Simulation summary

crystal & symmetry & case & measured & theory & remark & result \\
\hline
CsKAgBiI$_{2}$Br$_{4}$ & I$\bar{4}$m2, #119 & - & - & PET-OMAD-S (machine-learned potential) & - & E$_{f}$ -1.1 eV/atom \\
TaNbN$_{2}$ & P$\bar{6}$, #174 & - & - & DFT (PBEsol) & - & volume 11 Å³ per atom \\
Hg4S2TeSe & Pm & - & - & MACE-MPA-0 (machine-learned potential) & - & isotropic shear modulus μ (Hill approximation) 12.57 GPa; isotropic Young's modulus in the Voigt–Reuss–Hill (VRH) scheme 34.09 GPa; maximum phonon frequency at Γ (simulation cell) 231.7 cm-1; excess enthalpy over a mechanical mixture of Pmn21 Hg$_{2}$SSe and Pmn21 Hg$_{2}$STe 3.768 meV per atom; Poisson's ratio (Hill) 0.356; polycrystalline longitudinal sound velocity 2.776 km s⁻¹ \\
PbSbS2Br & C2/m & - & - & r2SCAN meta-GGA & - & E$_{f}$ -0.6 eV/atom \\
InGaO$_{3}$ & R$\bar{3}$, #148 & neutral In$_{\mathrm{i}}$ center, 40-atom cell & - & DFT (PBE) & - & maximum atomic displacement in the host lattice 0.528 Å \\
NbWSe$_{3}$Te & P3m1, #156 & Ti$_{\mathrm{Nb}}$ center, 1 in 4 & - & rev-vdW-DF2 & doubtful: the average over energy may be far from the value at the Fermi level itself, and can even change the other way & electronic density of states near the Fermi level (within about 0.4 eV) 0.465 states/eV per atom \\
D03 Fe$_{3}$Co & - & - & Fe3Co (phase not stated): saturation moment per atom 2.5 μB (approximate peak value of Fe-Co alloys near this composition) & DFT (PBE) & - & magnetic moment per atom 2.3 μ_B/atom \\
KCNS & Pbcm & (010) surface, 13.1 Å film & - & DFT (PBEsol) & - & E$_{vac}$ − E$_{CBM}$ 1.9 eV \\
SnBiSbTe$_{4}$ & R3m, #160 & two-dimensional (2D) nanosheet, 1 layer & - & DFT-LDA & doubtful & ionization potential 5.1 eV \\
SnSi9 & Cm & - & - & HSE06 hybrid DFT & - & calculated largest spacing between adjacent energy levels near the Fermi level 1.000 eV; calculated occupied-unoccupied gap 1.000 eV \\
Ge$_{5}$SiAsP$_{5}$ & - & two-dimensional (2D) nanosheet & - & DFT-LDA & doubtful & E$_{vac}$ − E$_{CBM}$ 4.4 eV \\
(10$\bar{1}$0)-oriented HfNb$_{2}$CN$_{2}$ surface & P$\bar{3}$m1, #164 & 8.2 Å film & - & MACE-MPA-0 (machine-learned potential) & - & surface energy σ 2.2 J/m² \\